First-principles data

r²SCAN gives Ge$_{3}$Si$_{5}$ (R3m) a volume of 21 Å³ per atom. PBE predicts that Nb$_{2}$Ti$_{3}$N$_{5}$ (R$\bar{3}$m) (under biaxial strain of -3.6% in the (10$\bar{1}$0) plane) has a strain normal to the (10-10) plane of 3.074 %.